Calculated properties

With r2SCAN, we obtain for BiInSb2Te6 (C2, no. 5) (C2 ordering, 58% unlike pairs) (remark: doubtful: it includes the strain energy of another functional's geometry) an energy relative to the Imm2 order with 67% unlike pairs of 1.706 meV/atom.